Compound & Space group & Method & Result \\
\hline
La5RhIr2 & Cmcm & DFT (r2SCAN) & Bader partial charge averaged over La sites 1.19 e; Bader partial charge averaged over Rh sites -1.81 e; Bader partial charge averaged over Ir sites -2.06 e \\
KEuGe₂O₆ & C2/c & DFT (r2SCAN) & Bader partial charge averaged over K sites 0.88 e; Bader partial charge averaged over Eu sites 2.18 e; Bader partial charge averaged over Ge sites 2.43 e; Bader partial charge averaged over O sites -1.32 e \\
Ca4GeN4 & P21/c & DFT (r2SCAN) & Bader partial charge averaged over Ca sites 1.44 e; Bader partial charge averaged over Ge sites 1.78 e; Bader partial charge averaged over N sites -1.88 e \\
Gd2HfO5 & Pnma & DFT (r2SCAN) & Bader partial charge averaged over Gd sites 2.18 e; Bader partial charge averaged over Hf sites 2.60 e; Bader partial charge averaged over O sites -1.39 e \\
RbPt₃ & Pmmn & DFT (r2SCAN) & Bader partial charge averaged over Rb sites 0.81 e; Bader partial charge averaged over Pt sites -0.27 e \\
Ca₃RuO₆ & P2₁/c & DFT (r2SCAN) & Bader partial charge averaged over Ca sites 1.59 e; Bader partial charge averaged over Ru sites 2.27 e; Bader partial charge averaged over O sites -1.17 e \\
Cu2HgSiSe4 & Pmn21 & DFT (r2SCAN) & Bader partial charge averaged over Cu sites 0.43 e; Bader partial charge averaged over Hg sites 0.44 e; Bader partial charge averaged over Si sites 2.09 e; Bader partial charge averaged over Se sites -0.85 e \\
Cs₄BeBi₂ & R3̄m & r2SCAN+rVV10 & Bader partial charge averaged over Cs sites 0.69 e; Bader partial charge averaged over Be sites 1.26 e; Bader partial charge averaged over Bi sites -2.00 e \\
Ac₂Ir₅B₄ & Fmmm & DFT (r2SCAN) & Bader partial charge averaged over Ac sites 1.73 e; Bader partial charge averaged over Ir sites -0.67 e; Bader partial charge averaged over B sites -0.03 e \\
Na₂PbTeSe & Cmcm & r2SCAN+rVV10 & Bader partial charge averaged over Na sites 0.83 e; Bader partial charge averaged over Pb sites 0.84 e; Bader partial charge averaged over Te sites -1.35 e; Bader partial charge averaged over Se sites -1.15 e \\
Sc₆As₃TeSe₂ & C2/m & DFT (r2SCAN) & Bader partial charge averaged over Sc sites 1.63 e; Bader partial charge averaged over As sites -1.85 e; Bader partial charge averaged over Te sites -1.33 e; Bader partial charge averaged over Se sites -1.45 e \\
Ba₂LaSnSe₅ & Cmc2₁ & r2SCAN+rVV10 & Bader partial charge averaged over Ba sites 1.47 e; Bader partial charge averaged over La sites 1.83 e; Bader partial charge averaged over Sn sites 1.01 e; Bader partial charge averaged over Se sites -1.16 e \\
La₄Co₂Ni₅ & P2/m & DFT (r2SCAN) & Bader partial charge averaged over La sites 1.24 e; Bader partial charge averaged over Co sites -0.59 e; Bader partial charge averaged over Ni sites -0.76 e \\
SrHfVO₅ & C2/c & r2SCAN+U & Bader partial charge averaged over Sr sites 1.66 e; Bader partial charge averaged over Hf sites 2.73 e; Bader partial charge averaged over V sites 2.12 e; Bader partial charge averaged over O sites -1.30 e \\
HgMnCl₄ & R3̄m & r2SCAN+U+rVV10 & Bader partial charge averaged over Hg sites 0.94 e; Bader partial charge averaged over Mn sites 1.46 e; Bader partial charge averaged over Cl sites -0.60 e \\
Ba₄Co₃NbO₁₂ & P1 & r2SCAN+U & Bader partial charge averaged over Ba sites 1.61 e; Bader partial charge averaged over Co sites 1.59 e; Bader partial charge averaged over Nb sites 2.79 e; Bader partial charge averaged over O sites -1.17 e \\
Sc₄PS₄ & I4/m & DFT (r2SCAN) & Bader partial charge averaged over Sc sites 1.77 e; Bader partial charge averaged over P sites -1.51 e; Bader partial charge averaged over S sites -1.39 e \\
La₂RuIrIn₄ & Amm2 & DFT (r2SCAN) & Bader partial charge averaged over La sites 1.35 e; Bader partial charge averaged over Ru sites -1.08 e; Bader partial charge averaged over Ir sites -1.54 e; Bader partial charge averaged over In sites -0.02 e \\
Rh₄CuGa₅ & P4/mmm & DFT (r2SCAN) & Bader partial charge averaged over Rh sites -0.67 e; Bader partial charge averaged over Cu sites -0.17 e; Bader partial charge averaged over Ga sites 0.57 e \\
LaYAu2 & P4/mmm & DFT (r2SCAN) & Bader partial charge averaged over La sites 1.50 e; Bader partial charge averaged over Y sites 1.72 e; Bader partial charge averaged over Au sites -1.61 e \\
cubic terbium(III) hydride & - & DFT (r2SCAN) & Bader partial charge averaged over Tb sites 1.86 e; Bader partial charge averaged over H sites -0.62 e \\
Mg₁₂PdIn₃ & P4/mmm & DFT (r2SCAN) & Bader partial charge averaged over Mg sites 1.19 e; Bader partial charge averaged over Pd sites -4.67 e; Bader partial charge averaged over In sites -3.22 e \\
CdIn6Cl8 & R-3 & r2SCAN+rVV10 & Bader partial charge averaged over Cd sites 1.21 e; Bader partial charge averaged over In sites 0.76 e; Bader partial charge averaged over Cl sites -0.72 e \\
AgGa₅S₈ & P4̄2m & DFT (r2SCAN) & Bader partial charge averaged over Ag sites 0.45 e; Bader partial charge averaged over Ga sites 1.31 e; Bader partial charge averaged over S sites -0.88 e \\